First-principles data

1. amorphous HfO2 surface with an OH density of 6.7 nm⁻², reaction HfCl4 → HfCl3* + Cl* at a full inhibitor layer of trimethoxy(propyl)silane (bound by Si(nPr)(OMe)3 + H* → SiC5H13O2* + CH4O; 2.5 per nm²), less one molecule per cell,, supercell area of 1.19 nm²: r²SCAN+rVV10 (remark: not checked against measurements; from a constrained structure, not a true saddle; one patch of a glass that a learned potential made) transition-state energy relative to the separated reactants -1.06 eV, activation barrier from the adsorbed state 0.66 eV, ETS(inhibited) − ETS(uninhibited), each at its best site 1.22 eV
2. amorphous Ta2O5 surface with an OH density of 4.7 nm⁻², reaction O-H* + MoO2Cl2 → O-MoOCl2(OH)*, supercell area of 1.27 nm²: rev-vdW-DF2//r²SCAN+rVV10 (remark: r2SCAN+rVV10 missed its lab check on barriers; a lower path may exist; a proton moves first, over the path's highest saddle; one patch of a glass that a learned potential made; other bonds change too; the slab has a lower form) transition-state energy (relative to the separated reactants, after a proton's move) -1.43 eV